At the PET-OMat-S (machine-learned potential) level, Ba2Rh2Zn (R-3m) (-2.4% biaxial strain in (0001), no Poisson relaxation) shows an energy relative to the unstrained structure of 12.31 meV per atom and a ⟨σ∥⟩ (tension positive) of -2.436 GPa. According to AM05, rock-salt CaO (-3% biaxial strain in (111), no Poisson relaxation) has an energy relative to the unstrained structure of 22.44 meV per atom and a ⟨σ∥⟩ (tension positive) of -9.369 GPa.